First-principles data

Q: What does r2SCAN give for substitutional Li (Li_C) in cubic diamond (C) (net spin moment: 2 μB for charge +1, 3 μB for charge 0) (remark: the spin is unsure; such values missed their lab check)?
A: The photoluminescence linewidth at 0 K for recombination of a conduction-band electron with the defect in charge state +1 is 0.15 eV and the 0 K emission peak width (FWHM) for capture of a VBM hole by the 0 charge state is 0.16 eV.

Task: estimate the DD-r2SCAN result for Sr on Al's site in wurtzite AlN in P63mc (net spin 3 μB at charge +2 and 2 μB at charge +1, in a metastable form at charge +1) (remark: the spin is unsure; such values missed their lab check).
Answer: photoluminescence linewidth at 0 K for recombination of a conduction-band electron with the defect in charge state +2 0.47 eV

Task: estimate the HSE06 result for a C-for-Si substitution (C_Si) in β-N4Si3 in No. 176 (net spin moment: 1 μB for charge -3, 0 μB for charge -4) (remark: one charge is never the lowest (negative U); it has rearranged away from the named sites; the same atoms are lower as another defect; an unsure charge correction; such values missed their lab check).
Answer: 0 K emission peak width (FWHM) for capture of a VBM hole by the -4 charge state 0.63 eV

Task: estimate the HSE06 result for a N–vacancy defect pair (N_O–Va_Ga) in monoclinic Ga2O3 (CN(Ga site) = 4 O at 1.84 Å on average, CN(O site) = 3 Ga at 1.87 Å on average, total moment 1 μ_B in the -1 charge state and 0 μ_B in the -2 charge state, using the metastable structure of the -1 charge state) (remark: one charge is never the lowest (negative U); the host also self-traps holes; such values missed their lab check).
Answer: 0 K emission peak width (FWHM) for capture of a VBM hole by the -2 charge state 0.49 eV

Q: What does HSE06 give for a Ru-for-Sn substitution (Ru_Sn) in rutile O2Sn (net spin moment: 3 μB for charge +1, 2 μB for charge 0) (remark: such values missed their lab check)?
A: The photoluminescence linewidth at 0 K for recombination of a conduction-band electron with the defect in charge state +1 is 0.46 eV and the 0 K emission peak width (FWHM) for capture of a VBM hole by the 0 charge state is 0.46 eV.

Task: estimate the DD-r2SCAN result for an In–H defect pair (In_Hf–H_i) in baddeleyite-type HfO2 (M_tot = 1 μ_B at q = -1, M_tot = 0 μ_B at q = -2, metastable state at q = -1) (remark: one charge is never the lowest (negative U); the pair isn't bound at some charges; the host also self-traps holes; such values missed their lab check).
Answer: 0 K emission peak width (FWHM) for capture of a VBM hole by the -2 charge state 0.57 eV

Task: estimate the DD-r2SCAN result for Cl on S's site in 2H-MoS2 in P63/mmc (net spin 0 μB at charge +1 and 1 μB at charge 0) (remark: such values missed their lab check).
Answer: photoluminescence linewidth at 0 K for recombination of a conduction-band electron with the defect in charge state +1 0.10 eV and 0 K emission peak width (FWHM) for capture of a VBM hole by the 0 charge state 0.21 eV

Task: estimate the HISS result for a Cu-for-Si substitution (Cu_Si) in zinc-blende Si0.5Ge0.5 in No. 216 (ordered alloy, total magnetic moment 1 μB for q = -2 and 0 μB for q = -3) (remark: such values missed their lab check).
Answer: 0 K emission peak width (FWHM) for capture of a VBM hole by the -3 charge state 0.11 eV

Q: What does DD-r2SCAN give for a N-for-Se substitution (N_Se) in 2H-Se2W (net spin moment: 1 μB for charge 0, 0 μB for charge -1) (remark: such values missed their lab check)?
A: The photoluminescence linewidth at 0 K for recombination of a conduction-band electron with the defect in charge state 0 is 0.05 eV and the 0 K emission peak width (FWHM) for capture of a VBM hole by the -1 charge state is 0.05 eV.

Task: estimate the HISS result for a Pb-for-Zn substitution (Pb_Zn) in zinc-blende SZn (net spin moment: 0 μB for charge +2, 1 μB for charge +1) (remark: such values missed their lab check).
Answer: photoluminescence linewidth at 0 K for recombination of a conduction-band electron with the defect in charge state +2 0.38 eV

Q: What does DD-r2SCAN give for Bi on Si's site next to Te on Si's site in diamond cubic Si in Fd-3m (net spin 0 μB at charge +1 and 1 μB at charge 0) (remark: it has rearranged away from the named sites; such values missed their lab check)?
A: The photoluminescence linewidth at 0 K for recombination of a conduction-band electron with the defect in charge state +1 is 0.06 eV and the 0 K emission peak width (FWHM) for capture of a VBM hole by the 0 charge state is 0.07 eV.

Q: What does HISS give for a Pt-for-Al substitution (Pt_Al) in sapphire (Al2O3) (net spin moment: 1 μB for charge +2, 0 μB for charge +1) (remark: such values missed their lab check)?
A: The photoluminescence linewidth at 0 K for recombination of a conduction-band electron with the defect in charge state +2 is 0.74 eV.

Q: What does DD-r2SCAN give for a Zn substitutional on B in c-BN (spin state with total moment 1 μB for defect charge 0 and 0 μB for defect charge -1) (remark: such values missed their lab check)?
A: The photoluminescence linewidth at 0 K for recombination of a conduction-band electron with the defect in charge state 0 is 0.56 eV and the 0 K emission peak width (FWHM) for capture of a VBM hole by the -1 charge state is 0.48 eV.

Q: What does DD-r2SCAN give for a vacant C site (Va_C) in 3C-CSi in No. 216 (net spin moment: 1 μB for charge +1, 0 μB for charge 0) (remark: a lower electronic state was found; such values missed their lab check)?
A: The 0 K emission peak width (FWHM) for capture of a VBM hole by the 0 charge state is 0.44 eV.

Task: estimate the HISS result for an Ir-for-Ti substitution (Ir_Ti) in tetragonal O3SrTi (net spin moment: 1 μB for charge 0, 0 μB for charge -1) (remark: depends on the cell's size; may include a distortion of the host itself; such values missed their lab check).
Answer: photoluminescence linewidth at 0 K for recombination of a conduction-band electron with the defect in charge state 0 0.52 eV and 0 K emission peak width (FWHM) for capture of a VBM hole by the -1 charge state 0.53 eV

Q: What does DD-r2SCAN give for a Ta–H defect pair (Ta_Hf–H_i) in ordered Hf0.5Zr0.5O2 in No. 7 (M_tot = 1 μ_B at q = +1, M_tot = 0 μ_B at q = 0, metastable state at q = +1) (remark: one charge is never the lowest (negative U); a lower electronic state was found; one vibration describes it poorly; the host also self-traps holes; such values missed their lab check)?
A: The 0 K emission peak width (FWHM) for capture of a VBM hole by the 0 charge state is 0.56 eV.